First-principles data

[GGA-PBEsol] Al2TaZn in I-4m2, on the lattice of WZnAl2: resistivity ρ at 300 K = 12.3 μΩ cm
[r²SCAN] PtZn3 in P6_3/mmc: resistivity ρ at 300 K = 8.6 μΩ cm
[GGA-PBEsol] CaCu2As2 in P-3m1: resistivity ρ at 300 K = 24.5 μΩ cm
[GGA-PBEsol] MoNiSn in P6_3/mmc: resistivity ρ at 300 K = 40.8 μΩ cm
[r²SCAN] C2InNb4Se in P-6m2: resistivity ρ at 300 K = 31.6 μΩ cm
[r²SCAN] CuMo3RhTi3 in R3: resistivity ρ at 300 K = 107.2 μΩ cm
[GGA-PBEsol] Pt2YZn3 in Imm2: resistivity ρ at 300 K = 31.0 μΩ cm
[GGA-PBEsol] MoRh2Ru4Ta in P4/mmm: resistivity ρ at 300 K = 14.2 μΩ cm
[r²SCAN] La2ScGe2 in Immm: resistivity ρ at 300 K = 53.5 μΩ cm
[r²SCAN] Pd2ZnZr in I4/mmm: resistivity ρ at 300 K = 35.4 μΩ cm
[r²SCAN] AgAuBaMg2 in I4mm: resistivity ρ at 300 K = 15.1 μΩ cm
[GGA-PBEsol] Ta3Al5 in Pmmm: resistivity ρ at 300 K = 23.5 μΩ cm
[GGA-PBEsol] Co2GeLi in Fm-3m: resistivity ρ at 300 K = 4.7 μΩ cm
[r²SCAN] BaGaNiZn in R3m: resistivity ρ at 300 K = 33.7 μΩ cm
[GGA-PBEsol] YGa2Ge2 in P-3m1: resistivity ρ at 300 K = 17.5 μΩ cm
[GGA-PBEsol] TaMoRh6 in P-6m2: resistivity ρ at 300 K = 13.0 μΩ cm
[r²SCAN] SiTaTi in Fmmm, on the lattice of HfTiSi: resistivity ρ at 300 K = 42.9 μΩ cm
[r²SCAN] GePd2 in I4/mmm: resistivity ρ at 300 K = 7.1 μΩ cm
[GGA-PBEsol] GeTi5 in Cmmm: resistivity ρ at 300 K = 82.4 μΩ cm
[r²SCAN] Pt3Ru5 in P-6m2: resistivity ρ at 300 K = 16.0 μΩ cm
[GGA-PBEsol] GeLaSeY in R3m (remark: doubtful): resistivity ρ at 300 K = 53.2 μΩ cm
[GGA-PBEsol] L12 Ni3Ti in Pm-3m (remark: doubtful: two programs disagree under PBEsol): resistivity ρ at 300 K = 16.4 μΩ cm
[r²SCAN] Cu3Mg2Sc2Zn in P-4m2: resistivity ρ at 300 K = 18.0 μΩ cm
[GGA-PBEsol] V4AuSiC2 in P-6m2: resistivity ρ at 300 K = 32.4 μΩ cm
[GGA-PBEsol] IrRu7 in P-6m2: resistivity ρ at 300 K = 7.2 μΩ cm
[GGA-PBEsol] C2Sc2Ti in C2/c, on the lattice of Sc2VC2 (remark: doubtful): resistivity ρ at 300 K = 52.9 μΩ cm
[GGA-PBEsol] Cu2Ge in P-62m: resistivity ρ at 300 K = 14.9 μΩ cm
[r²SCAN] Al2Co2Ge in P-3m1: resistivity ρ at 300 K = 11.5 μΩ cm
[r²SCAN] N5Nb2VZr2 in P3m1, on the lattice of Ta2Nb2VN5: resistivity ρ at 300 K = 34.2 μΩ cm
[r²SCAN] LaPdYZn in Amm2: resistivity ρ at 300 K = 82.3 μΩ cm
[GGA-PBEsol] AsAuC2Ti4 in P-6m2, on the lattice of Ti4AuAsN2: resistivity ρ at 300 K = 57.2 μΩ cm
[GGA-PBEsol] AgAlCu2 in Ama2: resistivity ρ at 300 K = 5.7 μΩ cm